Calculated properties

Q: What does r²SCAN+rVV10 give for a short-circuited metal-insulator-metal stack of W(110), monoclinic P21/c HfO2(001) and W(110) (8 cation planes thick, clamped to the polar phase's lattice, twofold axis a along the polar phase's long axis, bcc W strained to fit the film, abrupt single-domain model) (remark: not checked against measurements)?
A: The energy relative to the same capacitor with the film in the polar phase is 1 meV per formula unit and the part of the energy relative to the polar capacitor that comes from the two interfaces and the field is 0.39 J/m².

Task: estimate the PBE0-D3(BJ)/SMD//B3LYP-D4 with 12 explicit outer waters result for the complexation reaction [MoO4]²⁻ + C4H6O6 = [MoO2(C4H3O6)(OH)(H2O)]²⁻ in water (ligand, in any protonation state: L-tartrate) (remark: not checked against measurements, and ωB97M-V/SMD's mean absolute error on binding constants is 1.8 log units).
Answer: log K at 25 °C 3.9

Q: What does r²SCAN on r²SCAN+rVV10 geometries give for a Si atom (in C2H6NSi; bonded to N, and to 3 Rh of the surface) of reacted SiH3(NMe2) (split into C2H6NSi (on Rh) and 3 × H (on Rh)) on pristine Rh(111) (surface concentration Γ = 1.01 nm⁻²) (remark: other products may be lower)?
A: The Si Bader charge (ground state) is 1.83 e, the Si Bader charge (core-hole state, incl. hole charge) is 0.90 e and the ΔN_Bader of the adsorbate (core-hole state minus ground state, overestimates charge transfer) is 1.77.

Task: estimate the DFT-r2SCAN result for an O atom (bonded to 2 In and 2 Zn; to 1 In and 3 Zn without the defect; 2.96 Å from the defect) at an O vacancy holding two H (charge 0; as two H on metals; the missing O was bonded to 2 In and 2 Zn; nearest metals Zn at 1.9 Å, Zn at 2.3 Å, In at 2.4 Å, In at 2.6 Å and Zn at 2.7 Å) in amorphous In-Zn-O with In:Zn = 1:3 (remark: such values missed their lab check; a learned potential made the glass; includes a lasting rearrangement of the glass).
Answer: ¹⁷O quadrupole coupling C_Q (eQV_zz/h) -2.51 MHz and asymmetry ηQ of the quadrupole coupling tensor 0.79

Q: What does HSE06 on r²SCAN geometries give for an In atom (bonded to 5 O; 2.47 Å from the defect) at interstitial H (charge +1; as a hydroxyl; nearest metals In at 2.5 Å, In at 2.7 Å, In at 2.7 Å, In at 2.9 Å and Ga at 2.9 Å) in amorphous In-Ga-Zn oxide (In:Ga:Zn = 3:2:1) (remark: such values missed their lab check, which had only other elements; a learned potential made the glass)?
A: The ¹¹⁵In NMR quadrupolar coupling parameter C_Q is -330 MHz.

Task: estimate the DFT-r2SCAN result for an O atom (neighbours Ga at 1.87 Å (which has 4 O), Zn at 2.00 Å (5 O), In at 2.12 Å (5 O)) in amorphous multicomponent oxide with In, Ga and Zn cations in a mole ratio of 1:3:2 (defect-free, melt-quenched sample 1) (remark: not checked against measurements; a learned potential made the glass).
Answer: ΔEB(O 1s, initial state) with respect to the pristine-film O average 0.06 eV

Q: What does ωB97M-V/C-PCM//B3LYP-D4 give for the aqueous cleavage of the Si-O bond of Si(CH3)3-OSiH3 (a cluster model of a low-k organosilicate) by water (helped by H2PO4⁻) (reactants plus 3 explicit H2O, etchant conc. 1 M, direct non-adduct route) (remark: this method missed its lab check)?
A: The ΔG‡ at 25 °C (maximum rise in G from the reactants or any prior minimum) is 151.2 kJ mol⁻¹ and the common logarithm of the transition-state theory (TST) rate per bond per second in 1 molar etchant at 25 °C is -13.7.

Q: What does HSE06 (partly with r²SCAN force constants) + T-matrix and Boltzmann transport give for a germanium dopant on a carbon site in 3C-CSi (F-43m) (neutral point defects, number density 1·10²⁰ cm⁻³) (remark: the same calculation in r2SCAN missed its lab check; may not be converged in the phonon mesh)?
A: The LTC at room temperature with the defect modelled solely by its mass difference ΔM is 246 W/m·K and the κL (300 K, defect IFC perturbation only) is 350 W/m·K.

Task: estimate the HSE06 on r²SCAN geometries result for an In atom (bonded to 5 O at 2.08 to 2.23 Å) (the lower in coupling of 2 such) in amorphous In2O3 (defect-free, quenched sample 2) (remark: such values missed their lab check, which had only other elements; a learned potential made the glass).
Answer: ¹¹⁵In NMR quadrupolar coupling parameter C_Q -217 MHz

Task: estimate the HISS result for host In-O bond close to the interface of an amorphous Al2O3 film on amorphous InGaZn4O7 (2.0 Å into the amorphous InGaZn4O7 from interface 2, total charge 0, reaction: among the atoms of In-O + HF, a step that breaks In-O, Zn-F, Zn-O, Zn-O, O-H and Al-O and forms In-F, Zn-O, Zn-O, Zn-F, O-Al, Al-O and O-H) (remark: one path at one site in one model; a more direct path may be much lower; not checked against measurements).
Answer: ETS relative to neutral site + HF(g) 0.56 eV

Task: estimate the rev-vdW-DF2 result for gamma-N3Nb4.
Answer: mean atomic volume 11.9 A^3/atom

Q: What does r²SCAN+rVV10 give for atomic O adsorbed on Pt(111), with a quarter layer of O in fcc hollows (2×2) (coverage 0.94 per nm²) (remark: not checked against measurements)?
A: The adsorption energy, negative when adsorption is favourable is -3.63 eV and the Ead referenced to 0.5 O2 is -0.79 eV.

Task: estimate the r²SCAN+rVV10 result for a single Mo adatom on a 2-ML pseudomorphic Nb film on Mo(110) (remark: the added element's arrangement is assumed).
Answer: shortest interatomic distance to Nb at the top of the lowest hopping barrier 2.39 angstrom, transition-state height above the clean surface's topmost atom, for the lowest-barrier hop 1.80 angstrom, q_Bader at the saddle point of the easiest hop -0.38 e and absolute Hirshfeld spin moment of the adatom at the saddle point of the easiest hop 0.60 μB

Task: estimate the r²SCAN+rVV10 result for Pca2₁ Hf0.5Zr0.5O2 with 18.8% In on cation sites, compensated by vacancies on 4.69% of O sites (0 GPa, Hf13Zr13In6O61 quasirandom supercell, single configuration) (remark: the polar phase is strongly distorted; a more distorted form of the stress-free polar phase is lower).
Answer: ECN(In) 6.3, average bond distance of In to its bonded neighbors 2.208 angstrom, ECN(Hf) 6.6, average bond distance of Hf to its bonded neighbors 2.128 angstrom, ECN(Zr) 6.4 and average bond distance of Zr to its bonded neighbors 2.131 angstrom

Q: What does ωB97M-V//ωB97X-D3(BJ) give for the gas-phase dissociative ionization e⁻ + nBuNH2 → CH3CH2CH2CHNH2⁺ + H + 2 e⁻ (parent molecule: butylamine)?
A: The thermochemical onset at 0 K is 9.30 eV.

Q: What does DD-r²SCAN give for a cobalt dopant on a germanium site in tetragonal GeO2 (ground-state configuration in each charge state) (remark: not checked against measurements)?
A: The acceptor ionization energy (-/0) is 1.48 eV, the pressure coefficient of the (0/-1) charge transition level with respect to the valence band edge is 16 meV/GPa and the d(EC − ET)/dp, 0/-1 level is 36 meV/GPa.